Computed values

crystal, space group, system, method, result
Sr2AuSb, P4/mmm, -, r2SCAN meta-GGA, density of states within about 0.4 eV of the Fermi energy 0.282 states/eV per atom
Mo2CuAl9 intermetallic, P312, "neutral V_Al defect (site 3 of 4), 36-atom cell", r2SCAN+SOC, density of states within about 0.4 eV of the Fermi energy 0.492 states/eV per atom
Sr2MgAu4Ge3 (strontium magnesium gold germanide), C222, "In_Ge defect (4-fold site), 1 in 9", r2SCAN meta-GGA, density of states within about 0.4 eV of the Fermi energy 0.414 states/eV per atom
C15 ZrCo2, Fd-3m, "neutral Co vacancy, 24-atom cell", DFT (PBEsol), density of states within about 0.4 eV of the Fermi energy 1.285 states/eV per atom
Y2PtGa8 intermetallic, P4/mmm, "neutral V_Ga defect (site 3 of 3), 33-atom cell", HSE06 hybrid DFT, density of states within about 0.4 eV of the Fermi energy 0.289 states/eV per atom
Y2Sc4Ge3O2, I4/mmm, "neutral Y vacancy, 33-atom cell", r2SCAN+rVV10, density of states within about 0.4 eV of the Fermi energy 0.380 states/eV per atom
Ti3C2Si, P63/mmc, "Hf_Ti defect (3-fold site), 1 in 24", r2SCAN meta-GGA, density of states within about 0.4 eV of the Fermi energy 0.299 states/eV per atom
Pb4SeS2, C2/m, -, HSE06 hybrid DFT, density of states within about 0.4 eV of the Fermi energy 0.314 states/eV per atom; alloy formation enthalpy from the R-3m parent compounds Pb4S3 and Pb4Se3 1.228 meV per atom
Fe3PtNi4 intermetallic, Pmmm, "neutral V_Fe defect (site 3 of 3), 32-atom cell", r2SCAN meta-GGA, density of states within about 0.4 eV of the Fermi energy 0.701 states/eV per atom; spin polarization around the Fermi energy -57.08 %; total spin magnetic moment of the cell 46.26 Bohr magnetons; highest spin moment of any atom 3.225 Bohr magnetons
hexagonal TiB2, -, "Sn_Ti defect, 1 in 8", BLYP, density of states within about 0.4 eV of the Fermi energy 0.197 states/eV per atom
Pt6Pd4Si5 (platinum palladium silicide), C2, "Co_Pt defect (site 5 of 6), 1 in 12", r2SCAN meta-GGA, density of states within about 0.4 eV of the Fermi energy 0.339 states/eV per atom
Au3In2Sb2 (gold indium antimonide), P-1, -, DFT (PBEsol), density of states within about 0.4 eV of the Fermi energy 0.372 states/eV per atom
Y2PtAg intermetallic, P4/mmm, "neutral Ag_Y defect, 32-atom cell", HSE06 hybrid DFT, density of states within about 0.4 eV of the Fermi energy 0.531 states/eV per atom
BaGe6 (barium germanide), P21/m, "neutral B_i defect, 28-atom cell", DFT (PBEsol), density of states within about 0.4 eV of the Fermi energy 0.333 states/eV per atom
La3CSb, P63/mmc, -, v2-sregTM, density of states within about 0.4 eV of the Fermi energy 0.815 states/eV per atom
IrAgCu6 intermetallic, P4/mmm, "neutral Cu_Ir defect, 32-atom cell", r2SCAN meta-GGA, density of states within about 0.4 eV of the Fermi energy 0.462 states/eV per atom
LaY2Ir7Cu2, C2/m, -, DFT (PBEsol), density of states within about 0.4 eV of the Fermi energy 0.719 states/eV per atom
antiperovskite InLa3O, Pm-3m, -, r2SCAN+SOC, density of states within about 0.4 eV of the Fermi energy 0.667 states/eV per atom
Mn2Ga5 intermetallic, P4/mbm, "Ni_Mn defect, 1 in 12", DFT (PBEsol), density of states within about 0.4 eV of the Fermi energy 0.459 states/eV per atom; spin polarization around the Fermi energy -19.90 %; total spin magnetic moment of the cell 21.33 Bohr magnetons; highest spin moment of any atom 2.185 Bohr magnetons
Sc6Ge2PS3, C2/m, "neutral V_Ge defect, 36-atom cell", r2SCAN meta-GGA, density of states within about 0.4 eV of the Fermi energy 0.305 states/eV per atom
Nb6FeSn intermetallic, Pm-3, "Zn_Fe defect, 1 in 4", rev-vdW-DF2, density of states within about 0.4 eV of the Fermi energy 1.023 states/eV per atom; spin polarization around the Fermi energy 8.44 %; total spin magnetic moment of the cell 1.275 Bohr magnetons; highest spin moment of any atom 0.781 Bohr magnetons
CaCuO2, P4/mmm, "W substituting for Ca, 1 in 8", DFT (PBEsol), density of states within about 0.4 eV of the Fermi energy 0.302 states/eV per atom
Fe2Pt5Ni3 intermetallic, P4/mmm, -, r2SCAN+SOC, density of states within about 0.4 eV of the Fermi energy 0.946 states/eV per atom; highest spin moment of any atom 3.261 Bohr magnetons; maximum on-site orbital magnetic moment (absolute value) 0.079 Bohr magnetons
LaY2Ga6 intermetallic, P-31m, "neutral La_Y defect, 27-atom cell", MGGAC, density of states within about 0.4 eV of the Fermi energy 0.397 states/eV per atom
ScCu5, F-43m, -, MS-PBEl, density of states within about 0.4 eV of the Fermi energy 0.531 states/eV per atom
Ge3Si2C, P3m1, "neutral Si_Ge defect (next to 1 C), 54-atom cell", r2SCAN meta-GGA, density of states within about 0.4 eV of the Fermi energy 0.088 states/eV per atom
TaMo3 intermetallic, P4/mmm, "neutral V_Mo defect (site 1 of 4), 32-atom cell", HSE06 hybrid DFT, density of states within about 0.4 eV of the Fermi energy 0.501 states/eV per atom
A15 AuV3, Pm-3n, "Li_Au defect, 1 in 8", HISS, density of states within about 0.4 eV of the Fermi energy 0.608 states/eV per atom
YMnSi, Pnma, "neutral Mn interstitial, 24-atom cell", r2SCAN+rVV10, density of states within about 0.4 eV of the Fermi energy 0.586 states/eV per atom; spin polarization around the Fermi energy -7.12 %; total spin magnetic moment of the cell 3.988 Bohr magnetons; highest spin moment of any atom 3.824 Bohr magnetons
Ti4Co7Ge6 (titanium cobalt germanide), Im-3m, "Au_Co defect (4-fold site), 1 in 14", N12, density of states within about 0.4 eV of the Fermi energy 0.888 states/eV per atom
Co3Ni2Cu2, R3m, "Al substituting for Co (next to 9 Co and 3 Ni), 16.7% Al", r2SCAN meta-GGA, density of states within about 0.4 eV of the Fermi energy 0.775 states/eV per atom; spin polarization around the Fermi energy -60.68 %; total spin magnetic moment of the cell 11.3 Bohr magnetons; highest spin moment of any atom 1.979 Bohr magnetons
Sc5Ga2Sn intermetallic, Fmmm, "Pb_Sn defect, 1 in 4", r2SCAN meta-GGA, density of states within about 0.4 eV of the Fermi energy 0.932 states/eV per atom